{"formula": "SiO2(101) surface in the α-cristobalite phase with a silanol number of 4.9 OH/nm² (single silanols)", "case": "etch step (*O)3SiF + PF5(g) → (*O)2SiF2 + *OPF4 (PF5 breaking the Si-O back bond), in-plane cell area of 1.63 nm²", "xc": "r²SCAN+rVV10", "remark": "charges from the smooth valence density", "total Bader charge of the gas-derived atoms at the transition state [e]": -0.12, "summed Bader partial charge of the atoms supplied by the gas (after reaction, before product desorption) [e]": -0.13}